DFT results

compound & symmetry & case & functional & remark & result \\
\hline
B-type scandia & C2/m & native O interstitial (Oᵢ) & r²SCAN with HSE06 band edges & - & zero phonon line (electron capture at charge +1) 4.35 eV; relaxation energy (electron capture at charge +1) 1.49 eV; emission peak if radiative (electron capture at charge +1) 2.86 eV; emission width at 300 K (electron capture at charge +1) 0.76 eV \\
AlₓCo₁₋ₓP (x = 0.867) & F4̄3m & randomly mixed alloy & DFT (r2SCAN) & - & energy of formation -0.59 eV/atom \\
Ba₆RhAgAu & P3̄1c & Au-197 Moessbauer spectrometry & DFT (r2SCAN) & - & quadrupole splitting (Au) -0.30 mm/s; field gradient Vzz (Au) -2.80 ×10²¹ V/m²; field gradient's asymmetry (Au) 0.00 \\
TiSi/InGaP₂ (001) metal-semiconductor junction & - & - & r²SCAN with HSE06 band edges & this method failed a lab check: a barrier's change between two contacts on one III–V crystal; this method failed a lab check: a barrier's change between two nitrides or other such compounds on Si or Ge & electron barrier 0.82 eV; hole barrier 0.91 eV \\
CsPtO₂ & Cmcm & - & r²SCAN+rVV10 shifted to the HSE06 gap & - & direct absorption at 589 nm 33 per μm \\
Ba3LuPd2O9 & P63/mmc & - & hybrid DFT (HSE06) & - & calculated band gap 0.11 eV \\
Ba₃ZnON₂ & P4/mmm & N vacancy defect (VN), at the allowed chemical potentials that minimize its formation energy & r²SCAN with HSE06 band edges & further charges may be stable & formation energy with Fermi level in mid gap -0.38 eV \\
TiPd₂Pt & Amm2 & - & DFT (r2SCAN) & - & field gradient Vzz (Pt) 13.3 ×10²¹ V/m²; field gradient's asymmetry (Pt) 0.19 \\